Computed values

* ordered Ga0.8Al0.2P0.6Sb0.4 [No. 8]: r²SCAN energy of formation -0.39 eV per atom
* Pd3Ni3Sn2 [No. 47], neutral vacancy on the palladium sublattice (VPd) (next to 6 Ni, 2 Pd and 4 Sn), 32-atom cell: r²SCAN mean outward shift of the defect site's first shell of neighbours -0.041 Å, largest shift of a host atom 0.079 Å